Computed values

| Crystal | Space group | System | Method | Remark | Result |
|---|---|---|---|---|---|
| tetragonal Mo-Ru-Cu-Al compound MoRuCuAl6 | I4mm, tetragonal | - | DFT-LDA | - | density of states within about 0.2 eV of the Fermi level 0.398 states/eV per atom |
| hexagonal SnSbF | P-6m2, hexagonal | at p = 4 GPa | PBE+D3(BJ) | - | density of states within about 0.2 eV of the Fermi level 0.439 states/eV per atom; mean Fermi velocity 7.395 10⁵ m/s |
| hexagonal SnSSe | P-6m2, hexagonal | in the unit cell of MoSSe | DFT (PBEsol) | - | density of states within about 0.2 eV of the Fermi level 0.450 states/eV per atom |
| orthorhombic HfNbTiN3 (hafnium niobium titanium nitride) | Imm2, orthorhombic | - | r2SCAN meta-GGA | - | density of states within about 0.2 eV of the Fermi level 0.335 states/eV per atom |
| orthorhombic Ag-Ni-Sn compound Ag5NiSn2 | Pmm2, orthorhombic | - | r2SCAN meta-GGA | - | density of states within about 0.2 eV of the Fermi level 0.339 states/eV per atom |
| FeB-type TiSi | Pnma | - | DFT (PBE) | - | density of states within about 0.2 eV of the Fermi level 0.284 states/eV per atom |
| tetragonal La-Ni-In compound La2Ni2In | P4/mbm, tetragonal | shear strain of +3.38% between the [100] and [001] directions | DFT (PBE) | - | density of states within about 0.2 eV of the Fermi level 0.747 states/eV per atom; energy relative to the unstrained cell 2.832 meV/atom; shear stress 1.226 GPa |
| trigonal MoTiSeS | P3m1, trigonal | - | r2SCAN meta-GGA | - | density of states within about 0.2 eV of the Fermi level 0.658 states/eV per atom; mean Fermi velocity 3.996 10⁵ m/s |
| Nb6BiSb | Pm-3 | -1.5% biaxial strain in the (001) plane | DFT-LDA | doubtful | density of states within about 0.2 eV of the Fermi level 0.438 states/eV per atom |
| Mo3Ni | Pm-3m | - | DFT (PBE) | - | density of states within about 0.2 eV of the Fermi level 0.811 states/eV per atom; mean Fermi velocity 5.383 10⁵ m/s |
| CrNbO4 | Cmmm | +2.25% uniaxial strain along [010], other dimensions held | revPBE | - | density of states within about 0.2 eV of the Fermi level 0.149 states/eV per atom; spin polarisation near the Fermi level 97.02 %; largest spin moment on one atom 2.799 μB |
| MoVS4 | P-6m2 | -3.6% biaxial strain in the (0001) plane, other dimensions held | optB88-vdW | - | density of states within about 0.2 eV of the Fermi level 0.421 states/eV per atom; spin polarisation near the Fermi level -13.52 %; largest spin moment on one atom 0.384 μB |